Computed values

Recoil-free γ-ray resonance absorption by iridium-193 in IrWNb14 in #65 was studied in DFT-r2SCAN, where its δ_IS (Ir, rel. to Ir metal) equals 1.45 mm/s.

Within DFT-r2SCAN, recoil-free γ-ray resonance absorption by iridium-193 in GaIr2Zr2 in #71 is found to have a δ_IS (Ir, rel. to Ir metal) of 1.28 mm/s.

Within DFT-r2SCAN, recoil-free γ-ray resonance absorption by iridium-193 in IrAuS2 in #194 is found to have a δ_IS (Ir, rel. to Ir metal) of -0.40 mm/s.

Recoil-free γ-ray resonance absorption by iridium-193 in IrRuMg2P2 in #72 was studied in DFT-r2SCAN, where its δ_IS (Ir, rel. to Ir metal) equals -0.59 mm/s.

Within DFT-r2SCAN, recoil-free γ-ray resonance absorption by iridium-193 in Ir2NiMo in #139 is found to have a δ_IS (Ir, rel. to Ir metal) of 0.91 mm/s.

Within DFT-r2SCAN, recoil-free γ-ray resonance absorption by iridium-193 in In3IrSr in #11 is found to have a δ_IS (Ir, rel. to Ir metal) of -0.04 mm/s.

Within DFT-r2SCAN, recoil-free γ-ray resonance absorption by iridium-193 in In3Ir2 in #71 is found to have a δ_IS (Ir, rel. to Ir metal) of -0.28 mm/s.

Within r2SCAN+rVV10, recoil-free γ-ray resonance absorption by iridium-193 in IrLa6Cl11 in #12 is found to have a δ_IS (Ir, rel. to Ir metal) of 3.32 mm/s.

The 193Ir Mössbauer spectrum of Y3IrAu2 in P4/mmm was studied in DFT-r2SCAN, where its δ_IS (Ir, rel. to Ir metal) equals 1.53 mm/s.

Within DFT-r2SCAN, recoil-free γ-ray resonance absorption by iridium-193 in IrNi9Ge2 in #123 is found to have a δ_IS (Ir, rel. to Ir metal) of 0.94 mm/s.

Within DFT-r2SCAN, recoil-free γ-ray resonance absorption by iridium-193 in Ir2NiMg8 in #12 is found to have a δ_IS (Ir, rel. to Ir metal) of 0.92 mm/s.

Recoil-free γ-ray resonance absorption by iridium-193 in Ir4Ta3LiSb4 in #121 was studied in DFT-r2SCAN, where its δ_IS (Ir, rel. to Ir metal) equals 0.56 mm/s.

Within DFT-r2SCAN, recoil-free γ-ray resonance absorption by iridium-193 in IrZnBaO5 in #15 is found to have a δ_IS (Ir, rel. to Ir metal) of 0.62 mm/s.

Within DFT-r2SCAN, recoil-free γ-ray resonance absorption by iridium-193 in In4IrLa in #63 is found to have a δ_IS (Ir, rel. to Ir metal) of -0.14 mm/s.

The 193Ir Mössbauer spectrum of Mg2TiIr2 in Cmmm was studied in DFT-r2SCAN, where its δ_IS (Ir, rel. to Ir metal) equals 0.75 mm/s.

Within r2SCAN+rVV10, recoil-free γ-ray resonance absorption by iridium-193 in iridium(IV) fluoride (IrF4) in #64 is found to have a δ_IS (Ir, rel. to Ir metal) of -2.03 mm/s.